First-principles data

Formula	Symmetry	System	Theory	Remark	Result
MgO	-	Na_Mg-N_O associate, charge -1, spin 1/2, about C4v symmetry, nucleus: O with 5 Mg at 2.00 to 2.09 Å and 1 Na at 2.22 Å, 3.11 Å from the atom with the most spin, mean of 4 alike	HSE06	-	isotropic part of the ¹⁷O hyperfine tensor -2.80 MHz; axial component of the ¹⁷O hyperfine tensor, (A∥ − A_iso)/2 -2.06 MHz; ¹⁷O quadrupole coupling constant 1.26 MHz; asymmetry parameter of the electric-field-gradient (EFG) tensor 0.00; integrated spin magnetization in the atom's Voronoi volume 0.010 electrons; PAW-sphere p spin population of the atom 0.009 electrons
β-Ga2O3	C2/m	Mg_Ga-Cl_O associate, charge +1, spin 1/2, on the O site with 3 Ga at a mean 1.91 Å and the Ga site with 6 O at a mean 2.00 Å, about C1 symmetry, nucleus: O with 3 Ga at 1.85 to 1.93 Å, 2.74 Å from the atom with the most spin	PBEsol on HSE06 geometries	-	isotropic part of the ¹⁷O hyperfine tensor -3.43 MHz; axial component of the ¹⁷O hyperfine tensor, (A∥ − A_iso)/2 -9.99 MHz; ¹⁷O quadrupole coupling constant 5.91 MHz; integrated spin magnetization in the atom's Voronoi volume 0.061 electrons
theta-Al2O3	-	V_O-Ga_Al associate, charge +1, spin 1/2, on the Al site with 4 O at a mean 1.77 Å and the O site with 3 Al at a mean 1.83 Å, about Cs symmetry, nucleus: O with 3 Al at 1.75 to 1.89 Å, 3.12 Å from the atom with the most spin, mean of 2 alike	HSE06	this charge is never the stable one	isotropic part of the ¹⁷O hyperfine tensor -9.38 MHz; axial component of the ¹⁷O hyperfine tensor, (A∥ − A_iso)/2 -2.61 MHz; ¹⁷O quadrupole coupling constant 2.72 MHz; asymmetry parameter of the electric-field-gradient (EFG) tensor 0.21; integrated spin magnetization in the atom's Voronoi volume 0.024 electrons; atomic s spin population ρs (PAW sphere) 0.001 electrons
ZrHfO4	Pc	Y_Hf-Al_Zr associate, polar orthorhombic phase, Hf and Zr in alternate (001) planes, charge -1, spin 1/2, about C1 symmetry, nucleus: O with 1 Al at 1.92 Å, 1 Zr at 2.40 Å and 1 Y at 2.43 Å, with the most spin	r2SCAN on HSE06 geometries	this charge is never the stable one; in a test radical the isotropic part was over 25% off the all-electron value	isotropic part of the ¹⁷O hyperfine tensor -93.5 MHz; axial component of the ¹⁷O hyperfine tensor, (A∥ − A_iso)/2 -114 MHz
monoclinic HfO2	-	W_Hf-C_O associate, charge +1, spin 1/2, on the O site with 4 Hf at a mean 2.20 Å, about C1 symmetry, nucleus: O with 3 Hf at 2.15 to 2.29 Å and 1 W at 2.25 Å, 2.56 Å from the atom with the most spin	r2SCAN on HSE06 geometries	this charge is never the stable one; in a test radical the isotropic part was over 25% off the all-electron value	isotropic part of the ¹⁷O hyperfine tensor -19.0 MHz; axial component of the ¹⁷O hyperfine tensor, (A∥ − A_iso)/2 -5.72 MHz
hafnon (HfSiO4)	-	V_Si center, charge +2, spin 2, about Cs symmetry, nucleus: O with 1 O at 1.32 Å and 2 Hf at 2.27 to 2.81 Å, 5.44 Å from the atom with the most spin	PBEsol on HSE06 geometries	a lower, rearranged state exists; the state is in doubt	isotropic part of the ¹⁷O hyperfine tensor -8.85 MHz; axial component of the ¹⁷O hyperfine tensor, (A∥ − A_iso)/2 -16.8 MHz; ¹⁷O quadrupole coupling constant -12.2 MHz; integrated spin magnetization in the atom's Voronoi volume 0.536 electrons
monoclinic ZrO2	P21/c	Hf on Zr's site next to Y on Zr's site, charge +1, spin 1, about C1 symmetry, nucleus: O with 3 Zr at 2.07 to 2.17 Å, 2.67 Å from the atom with the most spin	PBEsol on HSE06 geometries	-	isotropic part of the ¹⁷O hyperfine tensor -3.47 MHz; axial component of the ¹⁷O hyperfine tensor, (A∥ − A_iso)/2 -7.08 MHz; ¹⁷O quadrupole coupling constant 1.06 MHz; integrated spin magnetization in the atom's Voronoi volume 0.092 electrons
hexagonal La2O3	P-3m1	O_i-O_i associate, charge -1, spin 1/2, about C1 symmetry, nucleus: O with 4 La at 2.34 to 2.41 Å and 2 O at 2.41 to 2.56 Å, 2.41 Å from the atom with the most spin	r2SCAN on HSE06 geometries	this charge is never the stable one; in a test radical the isotropic part was over 25% off the all-electron value	isotropic part of the ¹⁷O hyperfine tensor -31.2 MHz; axial component of the ¹⁷O hyperfine tensor, (A∥ − A_iso)/2 -24.0 MHz